Simulation summary

Calculations on the aqueous cleavage of the Si-O bond of Si(CH3)(OCH3)(CH2OC(O)(C(CH3)(=CH2)))-OCH3 by acid hydrolysis with H3O⁺ (3 further explicit waters, etchant at 1 mol/L, associative path) with LC-ωPBE-D3(BJ)/SMD//B3LYP-D4 (remark: this method missed its lab check) yield a Gibbs energy of the product complex relative to the separated reactants (25 °C) of 22.6 kJ/mol.